First-principles data

crystal, system, functional, remark, infrared intensity per cell for polarization perpendicular to the surface [km/mol]
α-cristobalite SiO2(101) with a single-silanol density of 4.9 nm⁻², "band of the bend of OH bonded to Si (mixed with the Si-O stretch of OH bonded to Si; motion of the slab's own bonds; the higher in wavenumber of 2 such; 2 modes per cell) at the reacting site before the step O-SiMe3* + AlMe3 → O-AlMe2* + SiMe4 (earlier: SiMe3(NMe2) binds at O-H and loses NMe2 as HNMe2), 1.6 nm² surface cell", r²SCAN+rVV10, not checked against measurements, 0.5